Task: estimate the HISS result for a F-on-O substitution (F_O) (site 5 of 5) in Li4TeO5 (P-1) (1 in 20).
Answer: calculated width of the largest electronic gap close to EF 2.309 eV, calculated HOMO-LUMO gap 2.164 eV, net magnetic moment of the simulation cell (spin only) 1 μB and maximum atom-resolved spin moment 0.208 μB

Q: What does MACE-MPA-0 (machine-learned potential) give for TiCo (Immm)?
A: The volume per atom is 13.4 A^3/atom.

Q: What does PET-MAD-S 1.6 (machine-learned potential) give for the (11-20) surface of SrCaCu2P2 (P-3m1) (4.0 Å film)?
A: The surface energy σ is 1.06 J m⁻².

Task: estimate the r2SCAN+rVV10 result for the Zr6Ru5Pd(001) surface (Immm) (6.9 Å film).
Answer: mean density of states in a window of roughly ±0.2 eV centred on EF 0.709 states/eV per atom

Q: What does LDA give for the Ni2AgAl3(110) surface (P4/mmm) (4.1 Å film) (remark: doubtful)?
A: The mean density of states in a window of roughly ±0.2 eV centred on EF is 0.492 states/eV per atom.

Task: estimate the optPBE-vdW result for neutral interstitial P (P_i) in In3P2Sb (P3m1) (48-atom cell) (remark: doubtful: the moment doesn't fit the electron count, so bands are partly filled on this k-mesh).
Answer: net magnetic moment of the simulation cell (spin only) 0.556 μB and maximum atom-resolved spin moment 0.079 μB

Task: estimate the HSE06 result for the Ag8Sb(100) surface (I4/mmm) (17.4 Å film).
Answer: mean density of states in a window of roughly ±0.2 eV centred on EF 0.273 states/eV per atom

Q: What does r2SCAN give for the silver zinc phosphate(100) surface (I-4) (12.8 Å film)?
A: The electron affinity (EA) is 4.71 eV.

Q: What does LDA+U give for Re substituting for Ru in Ba3Ru2NiO9 (P-3m1) (1 in 4) (remark: not the ground state; doubtful: the moment doesn't fit the electron count, so bands are partly filled on this k-mesh)?
A: The net magnetic moment of the simulation cell (spin only) is 7.984 μB and the maximum atom-resolved spin moment is 1.722 μB.

Task: estimate the GAM result for CdNiC2O6 (R-3).
Answer: calculated width of the largest electronic gap close to EF 1.451 eV and calculated HOMO-LUMO gap 1.451 eV

Q: What does HISS give for the ScCuSe2(11-20) surface (P3m1) (7.8 Å film)?
A: The electron affinity (EA) is 3.34 eV.

Task: estimate the r2SCAN result for the Co2Ge3(010) surface (C2/c) (7.4 Å film).
Answer: average nearest-neighbor distance 2.246 Å, film thickness measured between the outermost atomic centers 5.250 Å and min. internuclear distance 2.215 Å

Q: What does MACE-MPA-0 (machine-learned potential) give for a neutral O vacancy defect (v_O) in Ba2MgPtO6 (Fm-3m) (30-atom cell, from the pure elements)?
A: The energy of formation is 1.78 eV.

Q: What does LDA+U give for a neutral K vacancy defect (v_K) in K2NaCoN6O12 (Fm-3) (44-atom cell)?
A: The calculated width of the largest electronic gap close to EF is 2.479 eV and the calculated HOMO-LUMO gap is 0.000 eV.

Q: What does AM05 give for a neutral C interstitial defect (C_i) in Au2Cu2Sn3Bi (P3m1) (32-atom cell, from the pure elements) (remark: doubtful: it includes the strain energy of another functional's geometry)?
A: The energy of formation is 3.86 eV.

Task: estimate the HSE06 result for the CaScNi2Al4(010) surface (Amm2) (8.0 Å film).
Answer: WF 4.02 eV

Q: What does HSE06 give for the Sc3Zr2N4(10-11) surface (R-3m) (8.3 Å film)?
A: The calculated E_gap is 0.00 eV.

Task: estimate the r2SCAN result for a Sn-on-In substitution (Sn_In) in Pd8In2Bi (Cmmm) (1 in 6).
Answer: a-axis lattice constant 5.701 Å, unit cell dimension b 5.705 Å, lattice constant c 11.64 Å, avg. dopant–NN distance (12 neighbors) 2.823 Å and ΔV_atom/V_atom 0.005 %

Task: estimate the r2SCAN+rVV10 result for the (11-20) surface of Hf2PSe (R3m) (5.4 Å film) (remark: doubtful: it includes the strain energy of another functional's geometry).
Answer: surface energy σ 1.44 J m⁻²

Q: What does r2SCAN give for a Ti-on-Nb substitution (Ti_Nb) in β-W-type Nb3In (1 in 24) (remark: doubtful: the cells may differ in a second way, such as a distortion that only some of them made, so their differences needn't come from the stated change)?
A: The mean density of states in a window of roughly ±0.4 eV centred on EF is 1.170 states/eV per atom.

Q: What does PBEsol give for an In-on-Sr substitution (In_Sr) in distrontium stannate (Cmce) (1 in 8) (remark: doubtful)?
A: The net magnetic moment of the simulation cell (spin only) is 0.280 μB and the maximum atom-resolved spin moment is 0.049 μB.

Task: estimate the r2SCAN result for a neutral N vacancy (site 3 of 3) in B6N3P2As (P3m1) (48-atom cell) (remark: doubtful: the cell, or its vacuum, may be too small for this result).
Answer: maximum displacement of a host atom from its unrelaxed position 0.651 Å

Task: estimate the PET-OMat-S (machine-learned potential) result for the Mg2Ag2In(100) surface (P4/mbm) (7.5 Å film).
Answer: surface energy σ 0.74 J m⁻²

Q: What does HSE06 give for the YZrN2(110) surface (P4/mmm) (9.4 Å film)?
A: The calculated E_gap is 0.00 eV.